Crystal & Symmetry & Case & Theory & Remark & Result \\
\hline
fluorinated m-HfO2(-111), F areal density 18.3 × 10¹⁴ cm⁻² & - & ligand transfer F* + Htfac → tfac* + HF (tfac = trifluoroacetylacetonate), which hands tfac to a top Hf atom (originally bonded to 5 F and 3 O), 1.31 nm^2 surface supercell & rev-vdW-DF2//r²SCAN+rVV10 & not checked against measurements; includes a rearrangement after desorption; the starting site has a lower form; the surface is metastable, as it has a lower form & product desorption energy -0.84 eV \\
HF-induced splitting of the Si–N bond in a water-solvated silicon nitride cluster (Si(NH2)3-NH2) & - & 1 further explicit water, etchant at 1 M, a competing associative pathway, the lowest found being a different one & r²SCAN-D4/SMD//B3LYP-D4 & this method missed its lab check; ωB97M-V's Si-N barriers are far below those from measured etch rates & activation free energy at 25 °C (largest rise from the reactants or any earlier minimum) 19.9 kJ mol⁻¹ \\
dissociation SiH2Cl2* → SiHCl2* + H* on the mixed Ru/Si-terminated RuSi(110) surface (CsCl structure) precovered with 2.1 tmm per nm² & - & 0.97 nm² cell, tmm: trimethylenemethane & harmonic transition-state theory on RPBE//rev-vdW-DF2 & the surface itself rearranges; the layer rearranges into a higher form than its reference, and a lower one may exist & log10(k_rev/s⁻¹) at 300 °C, per site at unit coverages 4.9; log10(sr) at 300 °C, with sr the reactive sticking coefficient without blocking by the layer -6.0 \\
H interstitial in amorphous InGaZnO4 (cooling rate 3 K/ps) & - & sample mean, EF at the conduction-band edge, referenced to ½H2 & HSE06 (relaxed in HSE06) & a learned potential made the glass; the activation energy is too high, to judge by measurements & E_f + Em (lowest formation energy, long-range migration barrier), q = +1 0.33 eV \\
h-BN & P63/mmc & vacancy of B, net spin 1 μB at charge -2 and 0 μB at charge -3, in a metastable form at charge -3 & HISS & an unsure charge correction & mass-weighted lattice relaxation ΔQ between the -2 and -3 charge states 1.86 amu^½ Å; largest single-atom relaxation between charge states -2 and -3 0.31 Å \\
amorphous oxide with a metal composition of In:Ga:Zn = 3:2:1 & - & In atom (neighbours O at 2.00, 2.03, 2.11 and 2.14 Å; nearest metal In at 3.24 Å; 3.63 Å from the defect) at interstitial H (charge +1; as a hydroxyl; nearest metals Ga at 2.4 Å, Zn at 2.5 Å, Ga at 2.8 Å, Zn at 2.9 Å and Ga at 3.1 Å) & r2SCAN meta-GGA & such values missed their lab check, which had only other elements; a learned potential made the glass; the sign means little, as η is near 1 & ¹¹⁵In nuclear quadrupole coupling constant (C_Q) 408 MHz; quadrupole asymmetry parameter η 0.98 \\
V_Ga close to the coherent Al0.5Ga0.5N/GaN(0001) heterointerface, Al0.5Ga0.5N strained to GaN & - & Ga-polar (0001) GaN/Al0.5Ga0.5N interface 1, 6.2 Å deep in GaN, 4 N neighbours, EF = E_VBM(GaN), referenced to α-Ga & HSE06 hybrid DFT & one site in one model; a hybrid's energy for a metal is a doubtful reference; not checked against measurements & defect formation energy in charge state 0 7.85 eV; defect formation energy in charge state -1 9.24 eV; defect formation energy in charge state -2 11.06 eV; defect formation energy in charge state -3 13.29 eV \\
dissociation of adsorbed N2H4 into NH2NH* and H* on Ru(10-15) bearing 1.2 2,3-dimethyl-1,3-butadiene per nm² & - & 1.69 nm² cell, dmbd: 2,3-dimethylbutadiene & r²SCAN+rVV10//rev-vdW-DF2 & the same calculation in rev-vdW-DF2 missed its lab check on clean surfaces' barriers; any barrier to entering the layer is left out & energy of the activated complex relative to the reactant in the gas phase -1.38 eV \\